Computed values

According to PBE, a neutral Si vacancy in SrSi2 (R-3m) (36-atom cell) has a density of states within about 0.4 eV of the Fermi energy of 0.304 states/eV per atom.
According to LDA, Cs substituting for Ac in Ac (Fm-3m) (12.5% Cs) has a density of states within about 0.4 eV of the Fermi energy of 1.483 states/eV per atom.
According to r²SCAN, the v_Co⁰ defect (next to 4 Co, 4 Cu and 4 Fe) in tetragonal Fe₂Co₃Cu₃ (P4mm, no. 99) (32-atom supercell) has a density of states within about 0.4 eV of the Fermi energy of 0.603 states/eV per atom, a spin polarization near the Fermi level of -56.53 %, a total spin magnetic moment of the cell of 42.59 μB and a largest single-site spin moment (m_max) of 2.977 μB.
According to r²SCAN, the C_N defect in monoclinic BaN₂ (C2/c, no. 15) (1-in-16 replacement) has a density of states within about 0.4 eV of the Fermi energy of 0.490 states/eV per atom.
At the PBEsol level, a neutral Sb vacancy (site 2 of 7) in Zr4GeSb7 (Pm) (24-atom cell) shows a density of states within about 0.4 eV of the Fermi energy of 0.391 states/eV per atom.
At the PBE level, the Sb_Te defect in trigonal CoNiTe₂ (P3̄m1, no. 164) (16.7% Sb-doped) shows a density of states within about 0.4 eV of the Fermi energy of 0.793 states/eV per atom.
At the MS2 level, Cd substituting for Ga in Ti2GaAs3 (P-6m2) (1 in 4) shows a density of states within about 0.4 eV of the Fermi energy of 0.489 states/eV per atom.
At the LDA level, MnRuO3 (R3c) shows a density of states within about 0.4 eV of the Fermi energy of 0.576 states/eV per atom, a spin polarization near the Fermi level of 40.64 % and a largest single-site spin moment (m_max) of 3.113 μB.
According to PBEsol, Au substituting for Pt in PtPd2NiSi2 (P-4m2) (1 in 4) has a density of states within about 0.4 eV of the Fermi energy of 0.452 states/eV per atom.
According to PBE, cubic Fe₂GaO₄ (Fd3̄m, no. 227) has a density of states within about 0.4 eV of the Fermi energy of 0.402 states/eV per atom, a spin polarization near the Fermi level of -90.00 % and a largest single-site spin moment (m_max) of 3.980 μB.
At the WC level, Co3Ge2SeS (R3m) shows a density of states within about 0.4 eV of the Fermi energy of 0.690 states/eV per atom.
According to PBEsol, orthorhombic Co₂P (remark: doubtful) has a density of states within about 0.4 eV of the Fermi energy of 0.926 states/eV per atom.
At the r²SCAN level, the v_C⁰ defect in tetragonal LuNi₂B₂C (I4/mmm, no. 139) (30-atom supercell) shows a density of states within about 0.4 eV of the Fermi energy of 0.381 states/eV per atom.
At the SCAN level, tetragonal Bi₂O₂Te (I4/mmm, no. 139) shows a density of states within about 0.4 eV of the Fermi energy of 0.047 states/eV per atom.
At the PW91 level, hexagonal Ni₆AsP₂ (P6̄, no. 174) shows a density of states within about 0.4 eV of the Fermi energy of 0.582 states/eV per atom and an alloy formation enthalpy from the P6̄2m parent compounds Ni₂P and Ni₂As of -15.86 meV per atom.
At the PBE level, rhombohedral Rh₅PtB₆ (R32, no. 155) shows a density of states within about 0.4 eV of the Fermi energy of 0.230 states/eV per atom.
According to WC, the Liᵢ⁰ defect in rocksalt YAs (Fm3̄m, no. 225) (32-atom supercell) has a density of states within about 0.4 eV of the Fermi energy of 0.135 states/eV per atom.
At the PBE level, cubic ordered Zn₀.₇₅Cd₀.₂₅O (Pm3̄m, no. 221) shows a density of states within about 0.4 eV of the Fermi energy of 0.032 states/eV per atom, a shear modulus (VRH average) of 54.11 GPa, a VRH Young's modulus of 145.1 GPa, a highest Γ-point phonon frequency of the simulation cell of 507.8 cm-1, a νH of 0.341 and a longitudinal sound velocity vl (polycrystalline) of 5.706 km s⁻¹.
At the PBEsol level, orthorhombic ordered Zr₀.₅Ti₀.₅Si₂ (Pmmn, no. 59) shows a density of states within about 0.4 eV of the Fermi energy of 0.259 states/eV per atom.
At the PBEsol level, the v_Y⁰ defect in hexagonal YGa₂ (P6/mmm, no. 191) (24-atom supercell) shows a density of states within about 0.4 eV of the Fermi energy of 0.491 states/eV per atom.
According to WC, the In_Cd defect in orthorhombic Ti₂CdPb (Pmmm, no. 47) (1-in-8 replacement) has a density of states within about 0.4 eV of the Fermi energy of 0.920 states/eV per atom.
At the PBEsol level, CoNi3Si4 (Pm) shows a density of states within about 0.4 eV of the Fermi energy of 0.288 states/eV per atom.
At the PBE level, In3GaAs2Sb2 (P3m1) shows a density of states within about 0.4 eV of the Fermi energy of 0.052 states/eV per atom.
According to PBEsol, a sheet of CrNbSe3S has a density of states within about 0.4 eV of the Fermi energy of 0.431 states/eV per atom, a spin polarization near the Fermi level of 8.29 % and a largest single-site spin moment (m_max) of 2.205 μB.
According to AM05, the Sc_Ti defect in tetragonal TiVFe₂ (P4/mmm, no. 123) (12.5% Sc-doped, under +1% (001) epitaxial strain) has a density of states within about 0.4 eV of the Fermi energy of 0.919 states/eV per atom, a spin polarization near the Fermi level of 31.56 %, a total spin magnetic moment of the cell of 4.79 μB and a largest single-site spin moment (m_max) of 0.471 μB.
According to PBE, a neutral Sn interstitial in SnSi3 (C2) (32-atom cell) has a density of states within about 0.4 eV of the Fermi energy of 0.255 states/eV per atom.
At the PBE level, the Snᵢ⁰ defect in trigonal Cd₂SnSe₃ (P3̄m1, no. 164) (24-atom supercell) shows a density of states within about 0.4 eV of the Fermi energy of 0.241 states/eV per atom.
According to PBE, the Ni_Au defect (next to 12 Au) in cubic CuAu₇ (Fm3̄m, no. 225) (14.3% Ni-doped) has a density of states within about 0.4 eV of the Fermi energy of 0.489 states/eV per atom.
At the PBEsol level, tetragonal HfTaC₂ (P4/mmm, no. 123) shows a density of states within about 0.4 eV of the Fermi energy of 0.238 states/eV per atom.
According to PBEsol, Fe2Co3Ni3 (Pmmm) has a density of states within about 0.4 eV of the Fermi energy of 0.905 states/eV per atom, a spin polarization near the Fermi level of -50.69 % and a largest single-site spin moment (m_max) of 2.734 μB.
According to PBE, a neutral Ta interstitial in TaSi5Ge6 (P-4m2) (24-atom cell) has a density of states within about 0.4 eV of the Fermi energy of 0.369 states/eV per atom.
At the PBEsol level, the Ru_Ta⁰ defect in rhombohedral ordered TiTa₀.₅Nb₀.₅Ru₂ (R3̄m, no. 166) (32-atom supercell) shows a density of states within about 0.4 eV of the Fermi energy of 0.797 states/eV per atom.